## LaNi2Al3 (P6/mmm)
r²SCAN results
lattice constant a: 5.376 Å
lattice constant c: 4.033 Å

## CSiO4 (P21), substitutional gallium on the carbon site, 1 out of 4
r²SCAN results
lattice constant a: 4.605 Å
lattice constant b: 4.682 Å
lattice constant c: 6.310 Å
mean distance from the doped site to its 4 nearest neighbours: 1.839 Å
change in volume per atom: 15.14 %

## La6In2O (Fm-3m)
r²SCAN results
lattice constant a: 10.26 Å

## Hf4O (Pm-3m)
r²SCAN results
lattice constant a: 4.492 Å

## LaNi4B (P-31m), substitutional aluminum on the boron site, 1 out of 6
r²SCAN results
lattice constant a: 5.087 Å
lattice constant c: 7.065 Å
mean distance from the doped site to its 6 nearest neighbours: 2.279 Å
change in volume per atom: 2.466 %

## MoVS3Se (P1)
r2SCAN+D3(BJ) results
lattice constant a: 3.201 Å
lattice constant b: 5.558 Å
lattice constant c: 12.61 Å

## Ba2CdPoO6 (Fm-3m), substitutional nitrogen on the oxygen site, 1 out of 24
r²SCAN results
lattice constant a: 8.559 Å
mean distance from the doped site to its 2 nearest neighbours: 2.162 Å
change in volume per atom: 0.687 %

## Pt3Ge2 (Cmcm), substitutional tin on the germanium site (7-fold site), 1 out of 12
r²SCAN results
lattice constant a: 3.501 Å
lattice constant b: 12.32 Å
lattice constant c: 7.622 Å
mean distance from the doped site to its 7 nearest neighbours: 2.671 Å
change in volume per atom: 1.374 %

## ordered Si0.5Sn0.5 (Pmna), substitutional aluminum on the tin site, 1 out of 16
r²SCAN results
lattice constant a: 4.113 Å
lattice constant b: 8.532 Å
lattice constant c: 5.992 Å
mean distance from the doped site to its 4 nearest neighbours: 2.603 Å
change in volume per atom: -1.366 %

## rock-salt CdS (Fm-3m), substitutional gadolinium on the cadmium site, 1 out of 16
GGA-PBEsol results
lattice constant a: 5.424 Å
mean distance from the doped site to its 6 nearest neighbours: 2.742 Å
change in volume per atom: 1.482 %

## Ti6C3N2 (C2/m), substitutional oxygen on the carbon site (site 1 of 2), 1 out of 9
r²SCAN results
lattice constant a: 5.269 Å
lattice constant b: 9.089 Å
lattice constant c: 5.230 Å
mean distance from the doped site to its 6 nearest neighbours: 2.158 Å
change in volume per atom: -0.451 %

## Sc5O2 (C2/c), C substituting for O, 12.5% C
r²SCAN results
lattice constant a: 14.32 Å
lattice constant b: 5.548 Å
lattice constant c: 6.156 Å
mean distance from the doped site to its 6 nearest neighbours: 2.275 Å
change in volume per atom: 1.009 %

## CoFe (P-3m1)
r²SCAN results
lattice constant a: 4.007 Å
lattice constant c: 9.826 Å

## M'-GdTaO4, substitutional ruthenium on the tantalum site, 1 out of 4
GGA-PBEsol results
lattice constant a: 5.139 Å
lattice constant b: 5.477 Å
lattice constant c: 5.337 Å
mean distance from the doped site to its 6 nearest neighbours: 1.973 Å
change in volume per atom: -0.203 %

## MgScHf (P4/nmm)
r²SCAN results
lattice constant a: 3.214 Å
lattice constant c: 13.31 Å
density: 5.984 g/cm³
mean distance to the nearest neighbour: 3.132 Å
shortest distance between two atoms: 3.101 Å

## MgTi5Ni6 (Immm)
r²SCAN results
lattice constant a: 4.225 Å
lattice constant b: 6.077 Å
lattice constant c: 12.67 Å
density: 6.287 g/cm³
mean distance to the nearest neighbour: 2.506 Å
mean distance from Ti to its 8 nearest neighbours: 2.577 Å

## AlB2P2As (C2), substitutional antimony on the phosphorus site (next to 2 Al and 2 B), 1 out of 12
HSE06 results
lattice constant a: 10.82 Å
lattice constant b: 4.959 Å
lattice constant c: 7.084 Å
mean distance from the doped site to its 4 nearest neighbours: 2.413 Å
change in volume per atom: 2.108 %

## pyrite-type PbO2, substitutional hafnium on the lead site, 1 out of 8
r²SCAN results
lattice constant a: 5.338 Å
change in volume per atom: -1.578 %

## Ba2CuO3 (Immm), substitutional germanium on the copper site, 1 out of 5
r²SCAN results
lattice constant a: 3.749 Å
lattice constant b: 4.341 Å
lattice constant c: 12.92 Å
mean distance from the doped site to its 4 nearest neighbours: 1.822 Å
change in volume per atom: 2.938 %

## NiAl2O4 (I41/amd), substitutional silver on the nickel site, 1 out of 4
GGA-PBEsol results
lattice constant a: 5.751 Å
lattice constant c: 8.171 Å
mean distance from the doped site to its 4 nearest neighbours: 2.106 Å
change in volume per atom: 2.887 %

## thortveitite-type Sc2Ge2O7, substitutional carbon on the germanium site, 1 out of 6
HSE06 results
lattice constant a: 6.480 Å
lattice constant b: 8.627 Å
lattice constant c: 4.797 Å
mean distance from the doped site to its 4 nearest neighbours: 1.410 Å
change in volume per atom: -4.412 %

## pyrite-type GeN2 (Pa-3), substitutional chlorine on the nitrogen site, Cl doping level: 6.25%
HSE06 results
lattice constant a: 4.759 Å
mean distance from the doped site to its nearest neighbour: 2.160 Å
change in volume per atom: 6.752 %

## Cd3S2Te (P63mc), substitutional indium on the cadmium site (next to 1 S and 3 Te), 1 out of 18
r²SCAN results
lattice constant a: 4.329 Å
lattice constant c: 21.25 Å
mean distance from the doped site to its 4 nearest neighbours: 2.711 Å
change in volume per atom: 1.064 %

## La4SnSe3 (I4/mmm)
r²SCAN results
lattice constant a: 6.246 Å
lattice constant c: 12.49 Å
density: 6.209 g/cm³
mean distance to the nearest neighbour: 3.106 Å
shortest distance between two atoms: 3.078 Å

## Zn7SeTe6 (R3m), substitutional arsenic on the tellurium site (site 4 of 6), 1 out of 18
r²SCAN results
lattice constant a: 4.262 Å
lattice constant c: 73.00 Å
mean distance from the doped site to its 4 nearest neighbours: 2.409 Å
change in volume per atom: -1.344 %

## Ag9PdCu6 (R3m), middle pair
r²SCAN results
lattice constant a: 5.604 Å
lattice constant c: 53.20 Å
shortest distance between the two Pd atoms: 4.051 Å

## Cu6InO8 (I4/mmm), substitutional sulfur on the oxygen site, 1 out of 16
r²SCAN results
lattice constant a: 6.544 Å
lattice constant c: 9.257 Å
mean distance from the doped site to its 3 nearest neighbours: 2.119 Å
change in volume per atom: 4.148 %

## TiTaNb3 (P-1)
r²SCAN results
lattice constant a: 4.616 Å
lattice constant b: 5.768 Å
lattice constant c: 7.338 Å

## Ti4MnAu3 (P4/mmm)
r²SCAN results
lattice constant a: 2.995 Å
lattice constant c: 14.24 Å

## NaIrS2 (P-3m1)
r²SCAN results
lattice constant a: 3.638 Å
lattice constant c: 6.263 Å
density: 6.461 g/cm³
mean distance to the nearest neighbour: 2.521 Å
shortest distance between two atoms: 2.403 Å

## inverse perovskite Ca3SnO, substitutional bismuth on the tin site, Bi doping level: 25%
r²SCAN results
lattice constant a: 4.821 Å
mean distance from the doped site to its 12 nearest neighbours: 3.445 Å
change in volume per atom: 0.216 %

## Mg2ZrFeRh4 (P4/mmm), Li substituting for Mg (site 1 of 2), 1 in 8
r²SCAN results
lattice constant a: 4.375 Å
lattice constant c: 6.200 Å
mean distance from the doped site to its 8 nearest neighbours: 2.614 Å
change in volume per atom: -0.913 %